DFT results

(11-20) InAl3PAs3 surface (space group No. 156), 8.1 Å thick by DFT-r2SCAN -> electron affinity 3.66 eV
(111) Ba2OsH6 surface (space group No. 225), 13.8 Å thick by DFT-HSE06 -> electron affinity 0.78 eV
(100) beta-AgGaO2 surface, 8.2 Å thick by DFT-HSE06 -> electron affinity 4.55 eV
CdAlAsSe (space group R3m), (11-20) surface, 4.1 Å film by TASK -> electron affinity 2.56 eV
ScTlGeCl6 (space group P312), (11-20) surface, 13.4 Å film by DFT-HSE06 -> electron affinity 2.94 eV
(110) Pb2Sn2S3Se surface (space group No. 99), 5.9 Å thick by HISS+SOC -> electron affinity 2.98 eV
(001) Pb2SO4F2 surface (space group No. 15), 12.3 Å thick by DFT-r2SCAN -> electron affinity 1.61 eV
ZrPt4S5Se5 (space group No. 8), sheet, 1L nanosheet by HISS+SOC (remark: doubtful) -> electron affinity 4.59 eV
Li6UO6 (space group R-3m), (10-11) surface, 15.5 Å film by DFT-r2SCAN -> electron affinity 2.58 eV
(111) Ca2RuH6 surface (space group No. 225), 12.3 Å thick by HSE12s -> electron affinity 0.84 eV
(001) RbTlAu2I4 surface (space group No. 23), 4.3 Å thick by SCAN+rVV10 -> electron affinity 2.86 eV
ScSH (space group P-6m2), (11-20) surface, 3.5 Å film by DFT-PBEsol -> electron affinity 5.52 eV
(11-20) MgYCuP2 surface (space group No. 156), 8.0 Å thick by WC -> electron affinity 2.99 eV
(010) Sr2Ag2ZrS5 surface (space group No. 12), 3.9 Å thick by HISS -> electron affinity 2.53 eV
(100) ordered InP0.5As0.5 surface (space group No. 31), 10.6 Å thick by MGGAC -> electron affinity 4.13 eV
ZrTe2 (space group C2/m), (010) surface, 3.9 Å film by vdW-DF3-opt1 -> electron affinity 4.71 eV
LaGaSe2 (space group Pmc21), (010) surface, 11.6 Å film by MS0 -> electron affinity 2.67 eV
(100) AgAlS2 surface (space group No. 33), 9.9 Å thick by DFT (LDA) -> electron affinity 4.43 eV
(11-20) wurtzite InBi surface, 4.7 Å thick by DFT-HSE06 -> electron affinity 3.23 eV
(100) Cs2GeF2Cl4 surface (space group No. 139), 10.5 Å thick by DFT-r2SCAN -> electron affinity 3.41 eV
ordered GeS0.5Se0.5, neutral vacancy on the Se sublattice in a sheet, calculated in a cell of 32 atoms by DFT-PBEsol -> electron affinity 3.80 eV
(010) Cs2Cd2OSe2 surface (space group No. 12), 6.5 Å thick by EV93 -> electron affinity 2.25 eV
KCuTe, (11-20) film, ~11 Å thick, indexed on the ordered crystal's axes by HISS -> electron affinity 2.21 eV
(010) ordered K0.5Na0.5C surface (space group No. 62), 5.4 Å thick by DFT-r2SCAN -> electron affinity 0.58 eV
BiSb3S3Te3, sheet by DFT (LDA) -> electron affinity 4.85 eV
KGaH2 (space group Cmcm), (001) surface, 9.0 Å film by DFT-PBEsol -> electron affinity 2.38 eV
(010) InGaAl3Sb5 surface (space group No. 44), 8.8 Å thick by DFT-r2SCAN -> electron affinity 3.98 eV
BaCo2N2, (101) film, slab thickness of about 8 Å, indexed in the ordered cell, Co atoms nearest the surface replaced with Cu by DFT-r2SCAN (remark: doubtful) -> electron affinity 2.70 eV
(110) Cs2KIrF6 surface (space group No. 225), 9.6 Å thick by BLYP -> electron affinity 1.89 eV
(010) In2MnZr2S6 surface (space group No. 12), 10.9 Å thick by AM05 (remark: not the ground state) -> electron affinity 4.21 eV
ordered GaTe0.375Se0.625, sheet by revTPSS (remark: doubtful) -> electron affinity 4.00 eV
(11-20) Mg2Cd2S3Te surface (space group No. 160), 10.5 Å thick by DFT-r2SCAN -> electron affinity 3.83 eV